At the MACE-MPA-0 (machine-learned potential) level, SrAuO2 (space group R-3m) shows a volume of 20.4 Å³ per atom.
At the PET-OMAD-S (machine-learned potential) level, Ta3Mo3C5N (space group P2, no. 3) shows a formation energy of -0.42 eV per atom.
According to DFT-HSE06, the (110) surface of Al2NP (space group Pmc21) (15.1 Å film) has an ionization energy of 5.69 eV.
According to DFT-r2SCAN, a (001)-oriented Ba7Sb4O surface (space group C2/m, no. 12) (film 9.7 angstroms in thickness) has an electron affinity of 1.42 eV.